Simulation summary

| formula | case | theory | remark | transition-state interatomic distance of the Cu–O bond broken in the reaction, smaller of two values [Å] | transition-state interatomic distance of the Cu–O bond broken in the reaction, larger of two values [Å] | lower bound on the imaginary vibrational wavenumber of the transition state [cm-1] |
|---|---|---|---|---|---|---|
| bare Co(0001) | reaction Cu(acac)2 → Cu(acac)* + acac* (dissociative adsorption), 0.84 nm² cell | r²SCAN+rVV10 | crowded by its periodic images; the saddle covers only a later part of the step | 2.18 | 2.33 | 33 |